We ran hybrid DFT (HSE06) on Co_{Hf} in monoclinic HfO₂ (P2₁/c) (charge -1, spin 2, about C1 symmetry, nucleus: O with 3 Hf at 2.10 to 2.19 Å and 1 Co at 2.31 Å, 2.31 Å from the atom with the most spin) and found that its net p spin on the atom (in its PAW sphere) is 0.039 electrons.
When the Ga_{Si}–N_{O} pair in α-quartz SiO₂ (P3₂21) (charge -1, spin 1/2, about C1 symmetry, nucleus: N with 1 Si at 1.69 Å and 1 Ga at 1.87 Å, part of the defect and with the most spin) is calculated with hybrid DFT (HSE06), the net p spin on the atom (in its PAW sphere) is 0.553 electrons.
When Mn_{Zn} in wurtzite ZnO (charge +1, spin 2, about Cs symmetry, nucleus: O with 1 Mn at 1.94 Å and 3 Zn at 2.00 to 2.02 Å, 1.94 Å from the atom with the most spin) is calculated with hybrid DFT (HSE06), the net p spin on the atom (in its PAW sphere) is 0.044 electrons.
We ran hybrid DFT (HSE06) on Vac_{Ge} in alpha-quartz GeO₂ (P3₁21) (charge -1, spin 1/2, about C1 symmetry, nucleus: O with 2 Ge at 1.74 to 1.75 Å, 2.87 Å from the atom with the most spin) (remark: this charge is never the stable one) and found that its net p spin on the atom (in its PAW sphere) is 0.013 electrons.
We ran hybrid DFT (HSE06) on Zn_{Al} in corundum (Al₂O₃) (charge +1, spin 1, about C3 symmetry, nucleus: O with 3 Al at 1.85 to 1.96 Å and 1 Zn at 1.93 Å, 2.71 Å from the atom with the most spin, mean of 3 alike) and found that its net p spin on the atom (in its PAW sphere) is 0.136 electrons.
When Mn_{Si} in β-Si₃N₄ (charge +1, spin 1, about Cs symmetry, nucleus: N with 2 Si at 1.75 to 1.76 Å and 1 Mn at 1.78 Å, 1.78 Å from the atom with the most spin, mean of 2 alike) is calculated with hybrid DFT (HSE06), the net p spin on the atom (in its PAW sphere) is 0.003 electrons.
When the Oᵢ–Oᵢ pair in monoclinic Ga₂O₃ (charge +1, spin 1/2, about C1 symmetry, nucleus: O with 1 O at 1.31 Å and 2 Ga at 2.03 to 2.08 Å, 1.31 Å from the atom with the most spin) is calculated with hybrid DFT (HSE06) (remark: this charge is never the stable one), the net p spin on the atom (in its PAW sphere) is 0.334 electrons.
When the Fᵢ–Fᵢ pair in wurtzite GaN (P6₃mc) (charge -1, spin 1/2, about Cs symmetry, nucleus: N with 4 Ga at 1.92 to 1.97 Å, 2.76 Å from the atom with the most spin) is calculated with hybrid DFT (HSE06), the net p spin on the atom (in its PAW sphere) is 0.012 electrons.
When Vac_{In} in bixbyite In₂O₃ (Ia3̄) (charge +2, spin 3/2, on the In site with 6 O at a mean 2.19 Å, about C2 symmetry, nucleus: O with 3 In at 2.17 to 2.27 Å, with the most spin, mean of 2 alike) is calculated with hybrid DFT (HSE06) (remark: a lower, rearranged state exists; the state is in doubt; the ground state is unsure), the net p spin on the atom (in its PAW sphere) is 0.715 electrons.
We ran hybrid DFT (HSE06) on the B_{Si}–Hᵢ pair in sinoite (Si₂N₂O) (charge +1, spin 1/2, about C1 symmetry, nucleus: O with 2 Si at 1.61 to 1.64 Å, 2.77 Å from the atom with the most spin) and found that its net p spin on the atom (in its PAW sphere) is 0.020 electrons.
When the B_{Al}–Vac_{Al} pair in w-AlN (charge -2, spin 1/2, about C1 symmetry, nucleus: N with 1 B at 1.68 Å and 3 Al at 1.92 to 1.94 Å, 2.5 Å from the atom with the most spin) is calculated with hybrid DFT (HSE06), the net p spin on the atom (in its PAW sphere) is 0.052 electrons.
We ran hybrid DFT (HSE06) on Fe on Zr's site in monoclinic ZrO2 (P21/c) (charge +1, spin 5/2, about C1 symmetry, nucleus: O with 1 Fe at 1.87 Å and 2 Zr at 2.11 Å, 1.87 Å from the atom with the most spin) and found that its net p spin on the atom (in its PAW sphere) is -0.018 electrons.
We ran hybrid DFT (HSE06) on Si_{Hf} in HfZrO₄ (Pc) (polar orthorhombic phase, Hf and Zr in alternate (001) planes, charge +1, spin 1/2, about C1 symmetry, nucleus: O with 2 Hf at 2.08 to 2.16 Å, 1 Zr at 2.21 Å and 1 O at 2.31 Å, 2.31 Å from the atom with the most spin) and found that its net p spin on the atom (in its PAW sphere) is 0.226 electrons.
We ran hybrid DFT (HSE06) on Vac_{Y} in cubic Y₂O₃ (charge -2, spin 1/2, on the Y site with 6 O at a mean 2.28 Å, about C1 symmetry, nucleus: O with 3 Y at 2.15 to 2.20 Å, 3.2 Å from the atom with the most spin) (remark: this charge is never the stable one) and found that its net p spin on the atom (in its PAW sphere) is 0.020 electrons.
When the Fᵢ–Hᵢ pair in InGaZnO₄ (P2/m) (Ga and Zn ordered in rows, charge +1, spin 1/2, about C1 symmetry, nucleus: O with 1 Ga at 1.91 Å and 2 Zn at 2.01 to 2.02 Å, with the most spin) is calculated with hybrid DFT (HSE06) (remark: a lower, rearranged state exists), the net p spin on the atom (in its PAW sphere) is 0.504 electrons.
When Vac_{Hf} in hafnon (HfSiO₄) (charge -1, spin 1/2, about C1 symmetry, nucleus: O with 1 Si at 1.69 Å and 1 Hf at 2.36 Å, with the most spin) is calculated with hybrid DFT (HSE06) (remark: this charge is never the stable one), the net p spin on the atom (in its PAW sphere) is 0.696 electrons.